Within r2SCAN, CNb$_{3}$Ti$_{2}$ (P-1) is found to have a mean atomic volume of 16 Å³ per atom.
Within the RPA on the bulk modulus (on r²SCAN's orbitals), S$_{2}$SeTh$_{3}$ (Immm) is found to have a B$_{0}$ (RPA) of 122 GPa.
Within r²SCAN+rVV10, RhZn3As3 (P1) is found to have a mean atomic volume of 19 Å³ per atom.
2H delafossite silver aluminate was studied in an optimally tuned hybrid (PBE-based), where its optimally tuned α$_{SR}$ equals 32.5 % and its position variance ⟨r²⟩ − ⟨r⟩² of the tuning Wannier function equals 0.94 Å².
Within r2SCAN, Be$_{2}$Lu$_{3}$Si$_{3}$ (Cmcm) is found to have a density ρ of 7.56 g cm⁻³, an E$_{compound}$ − E$_{competing}$ phases of 87 meV/atom, an atomisation energy per atom of 4.95 eV atom⁻¹ and an electronic DOS g(E$_{F}$) of 0.38 per eV per atom.
SrCuZnF7 (P-1) was studied in r2SCAN, where its total magnetic moment per atom equals 0.0 μB/atom.
Within HSE06, HgMn$_{4}$Te$_{4}$ (P4/nmm) is found to have a computed minimum direct energy gap of 1.36 eV and a computed SOC-corrected band gap of 1.03 eV.
Within HSE06, AlAu$_{3}$O$_{4}$ (P-1) is found to have a computed minimum direct energy gap of 1.11 eV.
LaMoS$_{3}$ (Pnma) was studied in r²SCAN+rVV10, where its mean atomic volume equals 20 Å³ per atom.
Within r²SCAN+rVV10, As$_{3}$Cr$_{3}$La (P2$_{1}$/m) is found to have a formation energy of -0.7 eV atom⁻¹.
Within r2SCAN, the Al$_{2}$AuCuGa$_{2}$ (103) surface (P4mm) is found to have a surface energy σ of 1.2 J m-2.
Within r²SCAN+rVV10, RePdP2 (C2/m) is found to have a density ρ of 9.44 g cm⁻³, an E$_{compound}$ − E$_{competing}$ phases of 178 meV/atom, an atomisation energy per atom of 5.17 eV atom⁻¹ and an electronic DOS g(E$_{F}$) of 0.30 per eV per atom.
Within r2SCAN, BeNOSc (P3m1) is found to have a total magnetic moment per atom of 0.0 μB/atom.
Within a learned potential, on a structure that the potential relaxed and DFT didn't, La$_{2}$PtSe (R-3m) is found to have a V$_{MLIP}$ (MLIP-relaxed geometry, not DFT-relaxed) of 27.79 Å³ per atom, an energy of formation ΔE$_{f}$ from a machine-learned interatomic potential at the geometry optimized with that potential rather than DFT of -1.603 eV atom⁻¹ and a MLP-predicted formation energy with respect to competing phases for a structure relaxed by the MLP only, without DFT of 74 meV/atom.
Within r2SCAN, Au$_{2}$IrO$_{3}$ (C2/m) is found to have a formation energy of -0.3 eV atom⁻¹.
Within r²SCAN+rVV10, Mg3Fe2Ga4Te12 (I-42m) is found to have a computed band gap E$_{g}$ of 0.6 eV.